Calculated properties

## SrTiI2 (P-3m1)
SevenNet-l3i5 (machine-learned potential) results
E_f: -0.60 eV per atom